With DFT (PBEsol), we obtain for Sc₂Y₂Si₃ (space group No. 187) a Hill shear modulus of 23.27 GPa, an isotropic Young's modulus in the Voigt–Reuss–Hill (VRH) scheme of 62.44 GPa, an elastic stiffness coefficient c11 of 108.4 GPa, an elastic stiffness coefficient c12 of 67.61 GPa, an elastic stiffness coefficient c13 of 43.74 GPa and an elastic stiffness coefficient c33 of 80.49 GPa.